First-principles data

[HSE06-D3(BJ)//r2SCAN+rVV10] GaP(110), otherwise clean, reaction Cl* + H* → HCl(g) (recombinative desorption) at two bonded surface atoms (Ga-Cl and P-H), periodic cell with a 1.25 nm² cross section (remark: not checked against measurements): E(separated products) − E(initial state) = 1.62 eV, reaction energy with the products still adsorbed = 1.23 eV, ΔE for desorption of the volatile product = 0.39 eV
[HSE06 ΔSCF on r2SCAN geometries] amorphous indium-zinc oxide (2:1 In:Zn), nearest metal to an H on metal at an O vacancy holding one H (charge -1; with two electrons trapped on metals) (remark: not checked against measurements; a learned potential made the glass; without the cell's charged background, about 0.2 eV higher per unit of positive charge; most sites may ionize in a larger cell; some sites aren't minima in HSE06; some sites include a lasting rearrangement of the glass; most sites are probably less stable than at charge +1): In 3d BE shift vs. the defect-free film's In mean (average of 12 In sites) = 0.01 eV, In 3d XPS binding-energy shift from the element's average in the defect-free film (lowest of 12 sites occupied by In) = -0.27 eV, highest In 3d core-level shift among 12 In sites, relative to the mean In 3d binding energy of the defect-free film = 0.38 eV, In 3d XPS binding energy shift from the indium average of the defect-free film, mean of the 7 sites coordinated to 4 O and 1 H = 0.06 eV, In 3d XPS binding energy shift from the indium average of the defect-free film, mean of the 4 sites coordinated to 5 O and 1 H = -0.03 eV, Zn 2p BE shift vs. the defect-free film's Zn mean (average of 8 Zn sites) = 0.22 eV
[binary-encounter-Bethe (BEB) theory on G0W0 levels//ωB97X-D3(BJ)] gaseous PhNHMe, name: N-methylaniline (remark: this method missed its lab check): total electron ionization (EI) cross-section maximum = 20.0 Å²
[hybrid DFT (HSE06)] a Si vacancy with added 4 H near the interface of Si2N2O on Si(001), 3.5 Å into the Si from interface 1 (remark: one site in one model): spin-only total magnetic moment of the supercell, charge state 0 = 0.00 μB
[r2SCAN+rVV10] α-AlF3(01-12) at the hexacoordinated surface site, top Al atom (originally bonded to 6 F) carrying 2 PMe3, lateral cell area of 1.92 nm² (remark: a state may be metastable): atomic charge of Al from Bader analysis = 2.50 e, total Bader charge on the ligands = 0.29 e, displacement of the Al atom toward the vacuum = 1.37 Å, minimum Al-surface bond length = 1.78 Å, residual coordination number of the Al atom to the surface = 3
[DD-PBE0 on HSE06 geometries] wurtzite GaN in P63mc, Al on Ga's site next to B on Ga's site, charge +1, spin 1/2, about Cs symmetry, nucleus: N with 4 Ga at 1.95 Å, 2.98 Å from the atom with the most spin, mean of 2 alike: ¹⁴N isotropic hyperfine coupling constant = 3.50 MHz, ¹⁴N anisotropic hyperfine constant b (A∥ = a + 2b) = 2.55 MHz, C_Q(¹⁴N) = 0.19 MHz, atomic spin population (Voronoi partitioning) = 0.044 electrons
[PBE0-D3(BJ) on r2SCAN+rVV10 geometries] a-SrTiO3, reaction Ti-O + NH3 → Ti-NH2 + H-O of one molecule with one Ti-O bond, at one 1.92 Å bond picked as typical, with the attacked Ti bonded to 5 O, and the leaving O to 3 Ti and 2 Sr at angles of 84°, 92°, 102° and 114° to the bond (remark: barely checked against measurements; a learned potential made the glass; other bonds change too; probably about 0.2 eV too low, to judge by coupled cluster on molecules; the search is unsure in glasses with a metal; the attacked bond doesn't fully break): TS energy (relative to the isolated molecule and bare glass) = 1.94 eV
[one-shot HSE06 on r2SCAN+rVV10 orbitals and geometries] free-standing (011) slab of nonpolar orthorhombic (Pbcn) HfO2 with 3 cation layers, indexing cell: 4.9 × 5.7 × 5.2 Å, adsorbates: none (remark: this method missed its lab check; it may have no barrier to the lower form; only metastable; the k-mesh can miss a band edge): IE from the bulk valence band edge (higher-E_vac face) = 7.89 eV, bulk-referenced ionization potential on the side with the lower vacuum level = 7.75 eV
[vdW-DF2] SiMe3Cl adsorbed on bare TaC(100), coverage 0.78 per nm², intact (remark: the same calculation in r2SCAN+rVV10 missed its lab check; at best metastable, as a reacted form is lower in r2SCAN+rVV10): adsorption energy E_ads (negative = exothermic) = -0.51 eV
[RPBE] single N adatom on bare W-terminated WC(0001) (remark: not checked against measurements): atomic adsorption energy with respect to the isolated atom (negative means binding) = -6.684 eV
[RPBE] a single Ru adatom on Ta(110) with Bi in a quarter of its top layer (remark: not checked against measurements; a lower route may have been missed; the adatom is metastable, as it's lower once it enters or rearranges the surface; it may sink or react before it hops; probably depends on the cell's size; the added element's arrangement is assumed): activation barrier for atomic exchange between the adatom and the surface layer = 0.336 eV
[rev-vdW-DF2] Ir(Me-amd)(CO)2* -> Ir(CH3NC(CH3)NCH2)(CO)2* + H* on Ir(111) with 23.0×10¹⁴ B cm⁻² preadsorbed, 1.61 nm² cell, Me-amd: N,N'-dimethylacetamidinate (remark: this method missed its lab check on clean surfaces' barriers; the surface itself rearranges; the layer rearranges into a lower form than its reference; the search may have missed a lower arrangement of the layer; it binds differently on the clean surface): ΔE_a,app (covered − clean), with gas-phase reference states = 0.97 eV
[PW6B95-D3(BJ)//ωB97X-D3(BJ)] reactant complex of the gas-phase oxidative addition IrCp + HI → IrHCpI, total spin 1 (remark: not checked against measurements; strong spin-orbit coupling is left out): H − H(separated reactants) at 298 K = -124.6 kJ mol⁻¹
[r2SCAN+rVV10] Ge(110), with one H on each top Ge atom, after replacing 6.6 H per nm² by Cl, 1.36 nm² cell (remark: this method missed its lab check on level shifts): ΔV_vac relative to the unmodified surface, referenced to the bulk-like potential in the slab interior = 1.57 eV
[TASK] an O vacancy near the interface of orthorhombic HfO2(100) on amorphous SiO2, 5.7 Å into the orthorhombic HfO2 from interface 2, at a site bonded to 3 Hf (remark: one site in one model; the same calculation in HSE06 missed its lab check): effective electron correlation energy, U_eff, of the defect in charge state 0 = 1.25 eV, effective electron correlation energy, U_eff, of the defect in charge state -1 = -0.13 eV
[rev-vdW-DF2//r2SCAN+rVV10] amorphous Al2O3 (7.2 OH/nm²), etch step *Al + *OH + HF(g) → *Al-F + H2O(g) (HF turning OH into H2O), lateral cell area of 1.11 nm² (remark: not checked against measurements; one patch of a glass that a learned potential made; the surface is metastable, as it has a lower form): ΔE_rxn (separated reactants → separated products, most favourable site found) = -0.68 eV
[r2SCAN+rVV10 on rev-vdW-DF2 geometries] clean silver (111) surface, ordered monolayer of the phosphonic acid C4H11O3P (R-PO(OH)2 → RPO3* + H2, R = butyl) (remark: not checked against measurements; a small difference, which magnifies errors): differential reaction energy per molecule from 3.47 to 3.97 molecules/nm² (negative = favorable) = 1.0 eV, differential reaction energy per molecule from 3.97 to 4.63 molecules/nm² (negative = favorable) = 0.5 eV
[rev-vdW-DF2 with HSE06 band edges] stibnite Sb2S3 in Pnma, interstitial Mg, with the pure elements as reservoirs (remark: a lower state may be missing; not checked against measurements): defect formation energy at mid-gap = -1.61 eV, stable charge state q at midgap E_F = 2 e
[transition-state theory with Eckart tunneling on ωB97M-V//ωB97X-D3(BJ)] gas-phase ligand exchange Ti(N(CH3)2)2Cl2 + Al(CH3)3 → Ti(N(CH3)2)2(CH3)Cl + Al(CH3)2Cl (remark: not checked against measurements; overstated, as the saddle lies below the reactants): log₁₀[k_∞(100 °C)/(cm³ molec⁻¹ s⁻¹)] = -14.1, log₁₀[k_∞(200 °C)/(cm³ molec⁻¹ s⁻¹)] = -14.5, log₁₀[k_∞(300 °C)/(cm³ molec⁻¹ s⁻¹)] = -14.7, log₁₀[k_∞(400 °C)/(cm³ molec⁻¹ s⁻¹)] = -14.8
[ωB97X-D3(BJ)] PtCl2(CO)2·(CH3)2NNH2 adduct preceding gas-phase protolysis to Pt(CH3N(CH3)NH)Cl(CO)2 and HCl, spin singlet: separation of the hydrogen and chlorine atoms between which the reaction forms a bond = 2.59 Å, MBO(H–Cl) for the bond formed during the reaction = 0.05
[ωB97M-V/C-PCM//B3LYP-D4] Si–N bond cleavage in water of the SiON model cluster Si(OSiH3)3–NHSiH3 by F⁻ accompanied by NH4⁺, 3 more waters included explicitly, 1 mol dm⁻³ etchant with its components already associated, proceeds associatively (remark: this method missed its lab check): ΔG(separated reactants → reactant complex) at 25 °C = 36.4 kJ mol⁻¹, free energy of the Si–F bond-forming transition state TS1 relative to the isolated reactants at 25 °C = 47.0 kJ mol⁻¹, relative free energy ΔG of the adduct IM1 at 25 °C (separated reactants taken as zero) = 22.1 kJ mol⁻¹, ΔG‡(TS2, H transfer) measured from the separated reactants at 25 °C = 58.3 kJ mol⁻¹, second-intermediate free energy referenced to the free reactants (adduct, 25 °C) = 22.7 kJ mol⁻¹, ΔG(separated reactants → Si-N cleavage TS3) at 25 °C = 46.8 kJ mol⁻¹
[DD-PBE0 on HSE06 geometries] monoclinic Ga2O3, germanium-oxygen pair (Ge_Ga–O_i), charge 0, spin 1/2, on the Ga site with 4 O at a mean 1.84 Å, about C1 symmetry, nucleus: Ga with 4 O at 1.83 to 1.86 Å, 2.64 Å from the atom with the most spin (remark: this charge is never the stable one; the isotropic part lacks core polarization): A_iso(⁶⁹Ga) = -36.7 MHz, dipolar hyperfine coupling T(⁶⁹Ga) (A∥ = A_iso + 2T) = -0.69 MHz
[transition-state theory on rev-vdW-DF2 with r2SCAN+rVV10's prefactor] Ga/1T-PtS2 monolayer (single adatom) (remark: the same calculation in r2SCAN+rVV10 missed its lab check on barriers): per-path rate constant for hopping in the lowest-barrier direction at 25 °C = 1.3e+10 s⁻¹, per-path rate constant for hopping in the lowest-barrier direction at 100 °C = 3.6e+10 s⁻¹
[DFT (PBEsol)] Li/Al co-doped rocksalt ZnO with 4.17% Li and 4.17% Al on the cation sites, fully relaxed, single Zn44Li2Al2O48 SQS (remark: not checked against measurements): unit-cell parameter a = 4.249 Å